hydroxylated m-HfO<sub>2</sub>(001) with 7.6 bridging OH/nm², band of the antisymmetric Hf-O stretch of O bonded to three Hf (the 2nd highest in wavenumber of 3 such; one mode per cell) at the reacting site after the step O-H* + O-HfCl3* → (O)2HfCl2* + HCl (earlier: HfCl4 binds at O-H and loses Cl as HCl; one surface proton had also moved), 1.1 nm² cell by r²SCAN+rVV10 (remark: the product may have lower forms) → ⟨d⟩ of the stretching bonds 2.042 Å, Cartesian interatomic force constant along the bond 10.9 eV/Å², share of the assigned vibration in the band 56 %
N substituting for C close to the interface of SiO<sub>2</sub> with the polar 4H-SiC surfaces, 1.5 Å into the 4H-SiC from interface 1, the Si face, (0001), of 4H-SiC against SiO2, at a site bonded to 4 Si by HISS (remark: one site in one model; shallow levels aren't counted) → lowest-formation-energy charge state with the Fermi level at the valence band edge of 4H-SiC 1 e, defect charge state with the Fermi level at the conduction band edge of 4H-SiC 0.00 e
Sn_i in amorphous TiO<sub>2</sub>, mean over cells' lowest sites by r²SCAN+rVV10 on r²SCAN geometries (remark: not checked against measurements; a learned potential made the glass; a charge between them is left out, as it didn't stay on the guest) → (4+/2+) charge transition level above the VBM 2.36 eV
the reaction Ni(CH2CHCH2)(Cp)* → Ni(Cp)* + CH2CHCH2* on Si-terminated NiSi2(111) precovered with 7.8 Cl per nm², 1.15 nm² cell by r²SCAN+rVV10//rev-vdW-DF2 (remark: the same calculation in rev-vdW-DF2 missed its lab check on clean surfaces' barriers; the surface itself rearranges; the layer rearranges into a higher form than its reference, and a lower one may exist) → activation barrier relative to the adsorbed reactant 1.56 eV, saddle-point energy with respect to the gaseous reactant 0.82 eV